Within r²SCAN, YPtGa5 (P4/mmm, No. 123) is found to have a real part of the dielectric constant at a wavelength of 633 nm of -1.3 and an imaginary permittivity ε″ at 633 nm of 24.